Calculated properties

Within r²SCAN, P on the W site at the (114)[1$\bar{1}$0] symmetric tilt grain boundary in C11b WSi$_{2}$ (substitutional for W in the GB plane, 0.82 nm² per solute) (remark: not checked against measurements; the solute relaxes over 1 Å off that site) is found to have a segregation energy E$_{seg}$ (zero: solute substituting in bulk WSi$_{2}$, negative: bound) of -2.24 eV.